ScIr2In (Fm-3m) by DFT (r2SCAN) -> unit-cell edge length a 6.428 Å, calculated density 13.61 g/cm³, mean NN distance 2.783 Å
Ba4SSe3 (R-3m), on the lattice of Pb4SSe3 by DFT-PBEsol -> lowest zone-center optical phonon frequency (negative if imaginary) 73.58 cm-1
TaHf3C4 (Pmmm) by DFT (r2SCAN) -> unit-cell edge length a 3.245 Å, b 4.585 Å, lattice parameter c 6.498 Å, calculated density 13.13 g/cm³, mean NN distance 2.280 Å
Ba2Pd3 (Immm) by hybrid DFT (HSE06) -> formation energy per atom -0.69 eV/atom
TiSi3C4 (Pmm2) by PBEsol+DMFT -> maximum dynamically screened moment of a d shell in the paramagnetic state 0.000 Bohr magnetons, maximum instantaneous local moment of a d shell 1.429 Bohr magnetons
ReBa2KO6 (Fm-3m) by SCAN -> CBM effective mass 0.90 m_0
ScGeSbTe4 (R3m), +1.5% biaxial strain in the (0001) plane by rVV10 -> lowest zone-center optical phonon frequency (negative if imaginary) 33.25 cm-1
Ag2N2C2SO (Pm) by DFT (LDA) -> polycrystalline shear modulus in the Voigt-Reuss-Hill approximation 4.11 GPa, modulus of elasticity (Hill average) 11.56 GPa, highest phonon frequency at q = 0 for the cell used in the calculation 2249 cm-1, Poisson's ratio (Voigt–Reuss–Hill average) 0.406, polycrystalline longitudinal sound velocity 2.485 km s⁻¹, S-wave velocity of the polycrystalline material 0.991 km s⁻¹